Calculated properties

At the transition-state theory on optB88-vdW//r2SCAN+rVV10 level, the reaction [C4H9O3P]H* + Ru(EtCp)(dmpd) → [C4H9O3P]Ru(EtCp)* + Hdmpd (Ru(EtCp)(dmpd) = (2,4-dimethylpentadienyl)(ethylcyclopentadienyl)ruthenium) at a full inhibitor layer of butylphosphonic acid (bound by BuPO3H2 + OH* → PC4H10O3* + H2O; 3.4 per nm²), less one molecule per cell, on amorphous SiO2 with 4.1 OH/nm² (supercell area 1.45 nm², p_gas = 10 Pa) (remark: not checked against measurements; one patch of a glass that a learned potential made; the slab has a lower form; with estimated vibrations) shows a Arrhenius activation energy of desorption of the gaseous product (250 °C) of 1.90 eV and a log10 of the rate constant of desorption of the gaseous product in s⁻¹ (250 °C) of 1.3.